First-principles data

| Crystal | Space group | Case | Functional | Remark | Result |
|---|---|---|---|---|---|
| 2H-WS2 | - | niobium dopant on a tungsten site complexed with a nitrogen dopant on a sulfur site (NbW–NS), 2H polytype, at the measured lattice, charge 0, Cs symmetry, local vibrational mode: the 2nd highest of 5 | GGA-PBEsol | - | harmonic wavenumber 583 cm-1 |
| amorphous InGaZnO4 surface with 6.9 OH groups per nm² | - | band of the bend of OH bonded to two Zn (the higher in wavenumber of 2 such; one mode per cell) at the reacting site after the step O-H* + MoO2Cl2 → O-MoO2Cl* + HCl, 1.2 nm² cell | r2SCAN+rVV10 | such values missed their lab check in r2SCAN+rVV10; one small patch, and a learned potential made the glass; the product may have lower forms | harmonic wavenumber 809 cm-1 |
| p(2×2) buckled-dimer reconstruction of clean Ge(100) | - | band of the Ge-O stretch of O bonded to Ge and Mo (one mode per cell) at the reacting site after the step MoO2Cl2 → MoO2Cl* + Cl*, 1.3 nm² cell | r2SCAN+rVV10 | the product may have lower forms | harmonic wavenumber 488 cm-1 |
| hydroxylated α-Al2O3(0001) (15.3 bridging OH/nm²) | - | band of the antisymmetric Al-O stretch of OH bonded to two Al (one mode per cell) at the reacting site after the step O-H* + O-HfCl3* → (O)2HfCl2* + HCl (earlier: HfCl4 binds at O-H and loses Cl as HCl), 1.4 nm² cell | rev-vdW-DF2 | such values missed their lab check in r2SCAN+rVV10; the product may have lower forms; less sure, as it couples to atoms that were held | harmonic wavenumber 605 cm-1 |
| zinc-blende AlAs | F-43m | O on As's site, charge -1, Cs symmetry, local vibrational mode: the highest of 8 | HSE06 at r2SCAN's lattice | - | harmonic wavenumber (64-site cell, one k-point) 589 cm-1 |
| β-Si3N4(0001) functionalized with NH2 at 6.0/nm² and NH at 6.0/nm² | - | band of the N-H stretch of weakly hydrogen-bonded NH bonded to Hf and Si (one mode per cell) at the reacting site after the step N-Hf(NH2)(NMe2)2* + NH3 → N-Hf(NH2)2(NMe2)* + HNMe2 (earlier: Hf(NMe2)4 binds at N-H and loses NMe2 as HNMe2, then NH3 replaces the grafted group's NMe2 with NH2, releasing HNMe2), 1.5 nm² cell | r2SCAN+rVV10 | such values missed their lab check in r2SCAN+rVV10; the product may have lower forms | harmonic wavenumber 3541 cm-1; harmonic wavenumber with D in place of H 2589 cm-1 |
| Si0.25Ge0.75(001) slab with 2×1 reconstruction and H passivation of the remaining surface sites | - | band of the symmetric B-H stretch of BH2 bonded to two Si (one mode per cell) at the reacting site after the step B2H6(g) → BH3* + BH3(g) (at the two atoms of one dimer (bare Si and bare Si)), 2.5 nm² cell | rev-vdW-DF2 | the product may have lower forms | harmonic wavenumber 2453 cm-1 |
| α-cristobalite SiO2(101) surface with 4.9 NH2/nm² | - | band of the free N-H stretch of weakly hydrogen-bonded NH2 bonded to Hf and Si (one mode per cell) at the reacting site after the step N-H* + HfCl4 → N-HfCl3* + HCl, 1.6 nm² cell | GGA-PBEsol | such values missed their lab check in r2SCAN+rVV10; one of several forms of this termination; the product may have lower forms | harmonic wavenumber 3429 cm-1 |
| Si(001)-2×1 surface without adsorbates | - | band of the Ge-H stretch of GeH2 bonded to Ge (mixed with the antisymmetric Ge-H stretch of GeH2 bonded to two Ge; the higher in wavenumber of 2 such; one mode per cell) at the reacting site after the step Ge2H6(g) → Ge2H5* + H* (at the two atoms of one dimer (bare Si and bare Ge)), 2.4 nm² cell | r2SCAN+rVV10 | the product may have lower forms | harmonic wavenumber 2134 cm-1; anharmonic wavenumber (Morse estimate) 2056 cm-1; harmonic wavenumber with D in place of H 1521 cm-1 |
| CuAu-I ordered In0.5Ga0.5As | P-4m2 | hydrogen interstitial defect complexed with a tin dopant on an indium site (H_i–Sn_In), In and Ga in alternate (001) planes (the real alloy is mostly random), charge 0, Cs symmetry, local vibrational mode: the highest of 3, mainly a stretch of Sn-H | PBEsol at r2SCAN's lattice | - | harmonic wavenumber (64-site cell, one k-point) 1374 cm-1 |
| hydroxylated hexagonal La2O3(0001), with 10.0 OH per nm² | - | band of the O-H stretch of weakly hydrogen-bonded OH bonded to Hf and two La (one mode per cell) at the reacting site after the step O-HfCl3* + H2O → O-HfCl2(OH)* + HCl (earlier: HfCl4 binds at O-H and loses Cl as HCl), 1.2 nm² cell | rev-vdW-DF2 | such values missed their lab check in r2SCAN+rVV10; one of several forms of this termination; the product may have lower forms | harmonic wavenumber 3574 cm-1 |
| 2H-MoS2 | - | tungsten dopant on a molybdenum site complexed with a nitrogen dopant on a sulfur site (WMo–NS), 2H polytype, at the measured lattice, charge 0, Cs symmetry, local vibrational mode: the 3rd highest of 3 | r²SCAN | - | harmonic wavenumber 552 cm-1; harmonic wavenumber (¹⁵N in place of ¹⁴N at the defect's N) 535 cm-1 |
| zinc blende GaAs | - | missing gallium atom complexed with a silicon dopant on a gallium site (VGa–SiGa), charge -2, Cs symmetry, local vibrational mode: the highest of 3 | PBEsol at r2SCAN's lattice | - | harmonic wavenumber (64-site cell, one k-point) 387 cm-1 |
| W(110) (clean) | - | band of the C-C stretch of CH bonded to two C and W (the 2nd highest in wavenumber of 3 such; one mode per cell) at the reacting site after the step aniline → NHPh* + H* (aniline dissociates at a bond to H), 1.1 nm² cell | r2SCAN+rVV10 | such values missed their lab check in r2SCAN+rVV10; the product may have lower forms | harmonic wavenumber 1292 cm-1; harmonic wavenumber with D in place of H 1273 cm-1 |
| HfO2 | Pca2_1 | silicon dopant on a hafnium site complexed with a silicon dopant on a hafnium site (SiHf–SiHf), charge -2, C1 symmetry, local vibrational mode: the 7th highest of 7 | r²SCAN | its lab check passed, but had no case like this; may lie within the host's longitudinal optical band | harmonic wavenumber 800 cm-1; harmonic wavenumber (³⁰Si in place of ²⁸Si at both of the defect's Si) 795 cm-1 |
| bixbyite In2O3 | Ia-3 | F on O's site next to Si on In's site, charge +2, C1 symmetry, local vibrational mode: the 2nd highest of 5 | r²SCAN | its lab check passed, but had no case like this | harmonic wavenumber 760 cm-1; harmonic wavenumber (³⁰Si in place of ²⁸Si at the defect's Si) 752 cm-1; harmonic wavenumber (¹⁸O in place of ¹⁶O at an O 1.70 Å from the defect's Si) 754 cm-1 |
| clean Si0.5Ge0.5(001)-2×1 | - | band of the wag of SiH2 bonded to two Si (mixed with the twist of SiH2 bonded to two Si; rock of SiH3 bonded to Si; one mode per cell) at the reacting site after the step Si2H6(g) → Si2H5* + H* (at the two atoms of one dimer (bare Si and bare Si)), 2.5 nm² cell | r2SCAN+rVV10 | the product may have lower forms | harmonic wavenumber 682 cm-1 |
| cubic Y2O3 | Ia-3 | fluorine dopant on an oxygen site complexed with an aluminum dopant on an yttrium site (FO–AlY), charge -1, C1 symmetry, local vibrational mode: the highest of 2 | RPBE at r2SCAN's lattice | its lab check passed, but had no case like this; the structure may be metastable in r2SCAN | harmonic wavenumber 645 cm-1 |
| 2H-WSe2 | - | oxygen dopant on a selenium site complexed with a chlorine dopant on a selenium site (OSe–ClSe), 2H polytype, at the measured lattice, charge +1, C3v symmetry, local vibrational mode: the highest of 4 | RPBE | - | harmonic wavenumber 498 cm-1 |
| cubic diamond (C) | - | carbon self-interstitial complexed with a substitutional germanium impurity (C_i–Ge_C), charge +1, C1 but nearly Cs symmetry, local vibrational mode: the 2nd highest of 3 found about its light atoms | r²SCAN | - | harmonic wavenumber 1657 cm-1; harmonic wavenumber (¹³C in place of ¹²C at the defect's C) 1627 cm-1; harmonic wavenumber (¹³C in place of ¹²C at a C 1.35 Å from the defect's C) 1639 cm-1 |
| Ga2O3(010) (β phase, clean surface) | - | band of the Hf-O stretch of O bonded to Ga and Hf (mixed with the Ga-O stretch of O bonded to Ga and Hf; one mode per cell) at the reacting site after the step HfCl4 → HfCl3* + Cl*, 1.4 nm² cell | GGA-PBEsol | such values missed their lab check in r2SCAN+rVV10; other bonds also changed, which the equation doesn't show; the product may have lower forms | harmonic wavenumber 894 cm-1 |
| (10-10) surface of AlN with one OH group bonded to each outermost aluminum and one hydrogen atom to each outermost nitrogen | - | band of the Al-O stretch of OH bonded to Al and Hf (one mode per cell) at the reacting site after the step O-H* + HfCl4 → O-HfCl3* + HCl, 0.9 nm² cell | rev-vdW-DF2 | the product may have lower forms | harmonic wavenumber 691 cm-1 |
| TiN(111) with 1 ML O in the next-layer N positions and H on one third of the O | - | band of the O-H stretch of hydrogen-bonded OH bonded to three Ti (the higher in wavenumber of 2 such; one mode per cell) at the reacting site after the step O-H* + MoO2Cl2 → O-MoO2Cl* + HCl, 0.9 nm² cell | rev-vdW-DF2 | such values missed their lab check in r2SCAN+rVV10; an idealized termination; the product may have lower forms | harmonic wavenumber 3346 cm-1 |
| Ir(111) (clean) | - | band of the antisymmetric Ir-N stretch of NH2 bonded to two Ir (2 modes per cell) at the reacting site after the step N2H4 → NH2* + NH2* (N2H4 dissociates at its N-N bond), 1.0 nm² cell | rev-vdW-DF2 | such values missed their lab check in r2SCAN+rVV10; the product may have lower forms | harmonic wavenumber (intensity-weighted mean) 375 cm-1 |
| Mo(110) (clean) | - | band of the Al-C stretch of CH3 bonded to Al (one mode per cell) at the reacting site after the step AlHMe2 → AlMe2* + H*, 1.1 nm² cell | GGA-PBEsol | such values missed their lab check in r2SCAN+rVV10; the product may have lower forms | harmonic wavenumber 633 cm-1 |
| monoclinic ZrO2 | P2_1/c | nitrogen dopant on an oxygen site complexed with a magnesium dopant on a zirconium site (NO–MgZr), charge +3, at a 3-fold site of O, C1 symmetry, local vibrational mode: the highest of 3 | RPBE at r2SCAN's lattice | its lab check passed, but had no case like this | harmonic wavenumber 1229 cm-1 |
| alpha-GaN | - | silicon dopant on a gallium site complexed with a manganese dopant on a gallium site (SiGa–MnGa), charge +1, Cs symmetry, local vibrational mode: the 3rd highest of 8 | RPBE at r2SCAN's lattice | may lie within the host's longitudinal optical band | harmonic wavenumber 769 cm-1 |
| cubic BAs | F-43m | silicon dopant on a boron site complexed with a carbon dopant on an arsenic site (SiB–CAs), charge 0, C3v symmetry, local vibrational mode: the 3rd highest of 9, mostly of atoms other than the defect's C and Si, 2-fold degenerate, in a phonon gap | r²SCAN | its lab check passed, but had no case like this | harmonic wavenumber 597 cm-1; harmonic wavenumber (64-site cell, one k-point) 590 cm-1 |
| HfSiO4 | I41/amd | Al on Si's site next to Si on Hf's site, charge -2, C1 symmetry, local vibrational mode: the highest of 2, in a phonon gap | r²SCAN | its lab check passed, but had no case like this | harmonic wavenumber 832 cm-1 |
| zinc-blende InP | F-43m | Cd on In's site next to Si on In's site, charge 0, Cs symmetry, local vibrational mode: the 3rd highest of 8 found about its light atoms | HSE06 at r2SCAN's lattice | further local modes may be missing | harmonic wavenumber (64-site cell, one k-point) 412 cm-1 |
| bare Ru(0001) | - | band of the C-H stretch of CH3 bonded to C (the higher in wavenumber of 2 such; one mode per cell) at the reacting site after the step AlMe2(OiPr) → AlMe(OiPr)* + Me*, 1.0 nm² cell | rev-vdW-DF2 | such values missed their lab check in r2SCAN+rVV10; the product may have lower forms | harmonic wavenumber 2960 cm-1 |